Computed values

When Ni2AgZn3 [P4/mmm] is calculated with r2SCAN, the electronic density of states at the Fermi level N(EF) is 0.34 per eV per atom. When BaAg5 [No. 216] is calculated with r2SCAN, the electronic density of states at the Fermi level N(EF) is 0.66 per eV per atom. We ran r2SCAN on BaIr2Ga9 [P6/mmm] and found that its distance between the nearest iridium and gallium atoms is 2.35 Å and its distance between the nearest barium and gallium atoms is 3.54 Å. We ran r2SCAN on Mg6InGa5 [No. 71] and found that its σ_abs/V for a small spherical nanoparticle in water at λ = 400–700 nm is 8.1 μm²/μm³ and its σ_abs/V for a small spherical nanoparticle in water at λ = 700–1350 nm is 2.5 μm²/μm³. When SmAgSi [No. 189] is calculated with r2SCAN, the spectral position of the reflectivity minimum is 620 nm and the reflectivity at the bottom of the spectral dip is 46 %. We ran r²SCAN+rVV10 on Hg2SnBr8 [No. 12] and found that its calculated smallest direct gap is 1.53 eV and its calculated SOC-corrected band gap is 1.47 eV. We ran r2SCAN on Ba6IrPt2 [No. 148] and found that its heat of formation is -0.51 eV atom⁻¹. We ran r²SCAN shifted to the HSE06 gap on Ba2PaAmO6 [No. 166] and found that its energy at which direct absorption first reaches 1 per micrometre is 3.26 eV, its calculated absorption onset energy minus bandgap is 0.19 eV, its energy at which direct absorption first reaches 10 per micrometre is 4.52 eV, its direct-transition absorption coefficient α(589 nm) is 0.00 per μm and its maximum theoretical PV efficiency for a 0.5-micrometer-thick absorber (direct absorption only) is 0.7 %. We ran HSE06 on KNaPa2S5 [No. 140] and found that its calculated VBM–CBM gap is 0.83 eV. We ran r2SCAN on Ca4Ni [No. 221] and found that its intraband plasma frequency is 3.34 eV, its √⟨v_F²⟩ is 4.74 ×10⁵ m/s and its ρλ is 22.3 ×10⁻¹⁶ Ω m². We ran r²SCAN+U on Fr2NiF4 [No. 139] and found that its largest on-site spin moment (sphere-integrated) is 1.73 μB. When KTl2Pa3S8 [No. 160] is calculated with r²SCAN+rVV10, the distance between the nearest protactinium and sulfur atoms is 2.67 Å, the distance between the nearest thallium and sulfur atoms is 2.94 Å and the distance between the nearest potassium and sulfur atoms is 3.05 Å. When Fr2NaEuF6 [Fm-3m] is calculated with r2SCAN, the electron DOS mass mde is 14 m0, the effective density of states for electrons at T = 300 K is 1.3e+21 cm⁻³, the energy separation to the next conduction band of the same spin is 4.67 eV, the separation between Ec↑ and Ec↓ is 3.75 eV, the valence-band density-of-states effective mass is 35 m0 and the effective density of states in the valence band at 300 K is 5.1e+21 cm⁻³. When Ti6VRu5 [No. 71] is calculated with r2SCAN, the electronic density of states at the Fermi level N(EF) is 0.40 per eV per atom. When MgFe2NbO6 [P1] is calculated with HSE06, the maximum absolute local magnetic moment on Fe (atomic-sphere integration) is 3.93 μB and the maximum absolute local magnetic moment on O (atomic-sphere integration) is 0.11 μB. We ran r2SCAN on NaLiScF5 [No. 15] and found that its heat of formation is -3.67 eV atom⁻¹.